DFT results

Q: What does RPBE ΔSCF on r2SCAN+rVV10 geometries give for a surface Mo atom (bonded to 10 Mo, and to 2 C of the adsorbate; 0.1 Å above the adsorbate-free surface's top heavy atom; one of 2 alike) beside intact adsorbed hexafluoroacetylacetone (enol) on pristine Mo(110) (θ = 0.89 nm⁻²) (remark: its lab check passed, but had no case like this)?
A: The Mo 3d5/2 binding energy (referenced to the Fermi level, calibrated to one measured line) is 227.64 eV and the XPS chemical shift of Mo 3d5/2 from the substrate component is -0.25 eV.